Computed values

The reaction O-H* + Ir(acac)3 → O-Ir(acac)2* + Hacac (Ir(acac)3 = tris(acetylacetonato)iridium) at a full inhibitor layer of (dimethylamino)trimethylsilane (bound by SiMe3(NMe2) + H* → SiC3H9* + C2H7N; 2.8 per nm²), less one molecule per cell, on amorphous SiO₂ with 4.1×10¹⁴ OH/cm² (1.45 nm² slab cell, gas phase at 10 Pa) was studied in transition-state theory on optB88-vdW//r2SCAN+rVV10 (remark: not checked against measurements; one patch of a glass that a learned potential made; the slab has a lower form; with estimated vibrations), where its log10 k in s⁻¹ for the product desorption step at 250 °C equals 10.2.